compound	symmetry	method	mean density of states in a window of roughly ±0.4 eV centred on E$_{F}$ [states/eV per atom]
In2SnGeGa2S6	Amm2	DFT (PBEsol)	0.358